Crystal & Symmetry & Case & Method & Remark & Result \\
\hline
(111)-oriented aluminum with 7.3 × 10¹⁴ bromine atoms/cm² added to its bare surface & - & recoil ejection of AlBr2 from the surface, 0.83 nm² cell, 0 K, one simulation of a 3.434 eV kick along the outward normal to the whole AlBr$_2$ unit, which is anchored by 2 Al-Br bonds and whose Al sits 1.27 Å below the top atom & r²SCAN molecular dynamics & - & outgoing polar angle θ$_{out}$ of AlBr$_3$ at the point of escape 11 deg; lateral KE of the ejected AlBr$_3$ as it comes clear 0.00 eV; kinetic energy of the AlBr$_3$ group about its centre of mass as it comes free 0.47 eV; kinetic energy in the slab upon escape of the AlBr$_3$ species 1.20 eV; maximum slab-atom displacement d$_{max}$ as the AlBr$_3$ clears the surface 1.30 angstrom \\
an extra Ta atom in amorphous Si2N2O & - & charge +1, Fermi level at mid-gap, mean over cells' lowest sites & DD-PBE0 on r²SCAN geometries & not checked against measurements; a learned potential made the glass; the guest binds to a flaw of the glass in some cells; the glass settled further in some cells & E$_{sol}$ vs. isolated Ta atom -5.80 eV \\
OH on Ir(211) with 9.1 preadsorbed CO per nm² & - & periodic surface cell of 1.09 square nanometres & RPBE//rev-vdW-DF2 & the same calculation in rev-vdW-DF2 missed its lab check on clean surfaces & E$_{form}$ using H$_2$O gas and H$_2$ gas as references 1.01 eV; coverage-induced change in adsorption energy from the clean surface (positive if weaker) 1.30 eV \\
NH/TiN(111) (1 ML, bulk-continuation N sites) & - & Cl atom (bonded to Zr; accepting an H bond from N; one of 4 alike) of intact adsorbed ZrCl4, adsorbed at a surface density of 1.08 × 10¹⁴ per cm² & r²SCAN+rVV10 & an idealized termination & bond length d(Cl-Zr) 2.48 angstrom; H···A hydrogen-bond length (accepted from N) 2.21 angstrom; Δz above the uppermost heavy atom of the adsorbate-free surface 2.8 angstrom \\
amorphous SiO$_2$/amorphous InGaZnO$_4$ heterostructure & - & O atom (bonded to 1 Zn at 1.96 Å and 2 In at 2.09 to 2.11 Å; 1.5 Å from the defect's centre; 2.3 Å into the amorphous InGaZnO4 from the interface) at a Ga vacancy with added H (charge -2; 3.0 Å into the amorphous InGaZnO4 from the interface) in a stack & hybrid DFT (HSE06) & one small model of the interface; includes a wider rearrangement of the stack & q_O (IAO, ground state) -0.95 e \\
one Mg adatom at the triangular-microfaceted B step of the Rh(111) surface & - & - & r²SCAN+rVV10 & this method missed its lab check on metal adatoms; the slab's magnetism may be an artefact & step-foot adsorption energy, E$_{ads}$ = E(slab+atom) − E(slab) − E(atom) -3.459 eV \\
4H-SiC & P63mc & Al on Si's site next to B on C's site, 4H polytype, charge -1, spin 1/2, on the hexagonal site of Si and the quasi-cubic site of C, about Cs symmetry, nucleus: Al with 3 C at 1.96 Å and 1 B at 2.12 Å, part of the defect, 2.12 Å from the atom with the most spin & hybrid DFT (HSE06) & - & ²⁷Al quadrupolar coupling constant 10.9 MHz; electric field gradient asymmetry parameter 0.04; Voronoi spin population of the atom 0.146 electrons; N$_s$↑ − N$_s$↓ in the atom's PAW sphere 0.010 electrons; p-projected spin magnetization within the atom's PAW sphere 0.069 electrons; d-projected spin magnetization within the atom's PAW sphere 0.015 electrons \\
aminated m-HfO$_2$(001) surface with bridging NH$_2$ and bridging OH coverages of 3.8 and 3.8 nm⁻², respectively & - & O atom (bonded to N of the surface) of reacted O3 (split into HO2 (with H from the slab, on Hf) and H2NO (with NH2 from the slab, with no bond to the surface)), adsorbed at a surface density of 0.95 × 10¹⁴ per cm² & r²SCAN ΔSCF on r²SCAN+rVV10 geometries & its lab check passed, but had no case like this; the surface is metastable, as it has a lower form; other products may be lower; less sure, as electrons probably drifted into a level that the hole pulls down & O 1s binding energy (referenced to the vacuum level of the adsorbate-free surface, calibrated to one measured line) 537.26 eV; O 1s relative binding energy (substrate line set to zero) 2.55 eV; ΔBE_final(O 1s) vs. substrate peak 0.71 eV \\
thermal ALD of NiAl on Al-terminated NiAl(100) from Ni(CO)4, then Al(CH3CH(CH2)CH3)3 & - & doses: 10 Pa for 2 s then 100 Pa for 10 s, with 5 s purges & a mean-field microkinetic model on r²SCAN+rVV10//rev-vdW-DF2 (worse than guessing on published processes) & this model missed its lab check; growth from the precursor alone may be false; the model has no sink for the precursor's carbon, so any that stays limits growth; saturation is unsure, as dense layers rebuild the surface; unlimited, CVD-like growth from an endless supply of gas, off the film's composition, with solid C favoured; the co-reactant alone keeps depositing its own metal; the precursor alone deposits more if its residues can form a compound; not yet steady & net areal density of Al atoms added per cycle at 200 °C 92 atoms/nm²; net areal density of Ni atoms added per cycle at 200 °C 1.5 atoms/nm²; net areal density of Al atoms added per cycle at 300 °C 1600 atoms/nm²; net areal density of Ni atoms added per cycle at 300 °C 77 atoms/nm² \\
GaP & F-43m & interstitial Cu at the Ga core of the Lomer edge dislocation, Burgers vector 1/2⟨110⟩, line along ⟨110⟩, glide plane (001), core structure: 5/7 ring, one defect per 15.4 Å of line & DFT (r2SCAN) & this method missed its lab check in Si; may be much too strong, as the cell's other dislocations add to the shear; includes the potential of a charged line, which depends on the cell; the crystal between the cell's cores is strongly sheared & E$_b$ to the dislocation (E$_b$ > 0 attractive), E$_F$ − E$_{VBM}$ = 0.34 eV 1.04 eV; E$_b$ to the dislocation (E$_b$ > 0 attractive), E$_F$ − E$_{VBM}$ = 1.14 eV 1.04 eV \\
surface reaction SiH$_3$Cl* → SiH$_3$* + Cl* on silicon-terminated tetragonal WSi$_2$(112) precovered with 4.8 CH$_3$/nm² & - & periodic surface cell of 1.24 square nanometres & harmonic transition-state theory on RPBE//rev-vdW-DF2 & the barrier may be too high, as the path starts above the reactants' lowest state; the surface itself rearranges; the layer rearranges into a higher form than its reference, and a lower one may exist; DFT didn't follow the whole path; the reactant is unbound in this method, so this means little & log10 of the forward rate coefficient in s⁻¹ at 200 °C -13.1; log10 of the forward rate coefficient in s⁻¹ at 300 °C -8.8; log10 of the forward rate coefficient in s⁻¹ at 400 °C -5.8 \\
scission of surface-bound AlH(CH$_3$)Cl into surface-bound AlHCl and CH$_3$ on the Al/Ru termination of RuAl(110) & - & - & RPBE//rev-vdW-DF2 & only an estimate, as no saddle converged & forward barrier E$_a$,fwd, referenced to the adsorbed reactant 0.25 eV; E$_{TS}$ relative to the gas-phase reactant -1.86 eV \\
(001)-oriented polar orthorhombic ZrO$_2$ (space group Pca2_1) between short-circuited (110)-oriented tungsten electrodes & - & 8 cation planes thick, bcc W strained to fit the film, abrupt single-domain model, polarization counted from cubic fluorite, with 1/2 N added for each outermost cation at its top interface, polarized away from the top interface & PBEsol with a finer k-mesh on r²SCAN+rVV10 geometries & the same calculation in HSE06 missed its lab check & electron SBH at the interface on the tail side of the polarization vector 1.22 eV; electron Schottky barrier height with polarization pointing toward the interface 1.62 eV; p-type SBH (polarization away from the interface) 2.64 eV; hole Schottky barrier height with polarization pointing toward the interface 2.23 eV \\
argutite (germania) & - & Au$_{\mathrm{Ge}}$, charge -1, spin 1, about D2h symmetry, nucleus: Au with 6 O at 2.07 to 2.08 Å, part of the defect and with the most spin & hybrid DFT (HSE06) & - & Voronoi spin population of the atom 1.046 electrons; N$_s$↑ − N$_s$↓ in the atom's PAW sphere -0.018 electrons; p-projected spin magnetization within the atom's PAW sphere -0.019 electrons; d-projected spin magnetization within the atom's PAW sphere 1.065 electrons \\
Mo(PF$_3$)$_5$ on β-Mo$_2$N(001) with both Mo and N atoms in the terminating layer & - & - & rev-vdW-DF2 & some starts fell apart, so it may be short-lived & shortest molybdenum-molybdenum bond from adsorbate to surface 3.39 angstrom; d$_{min}$(F–Mo), adsorbate F to surface Mo 2.27 angstrom; longest Mo-P bond length in the adsorbate 2.34 angstrom; longest F-P bond length in the adsorbate 1.68 angstrom \\
amorphous indium-gallium oxide (1:1 In:Ga) & - & H atom (neighbours Ga at 1.60 Å (which has 3 O); nearest O at 2.67 and 2.68 Å) at an O vacancy holding one H (charge 0; as H on metal; the missing O was bonded to 1 In and 2 Ga; nearest metals Ga at 2.0 Å, Ga at 2.3 Å, In at 2.4 Å, In at 2.7 Å and In at 3.5 Å) & DFT (r2SCAN) & not checked against measurements; a learned potential made the glass; this form is never the stable one in HSE06 & one-third of the trace of the ¹H hyperfine tensor 54.6 MHz; ¹H hyperfine interaction along the principal axis of weakest coupling 50.0 MHz; intermediate-magnitude principal value of the ¹H hyperfine tensor 51.4 MHz; ¹H HFCC (largest-magnitude principal component) 62.3 MHz \\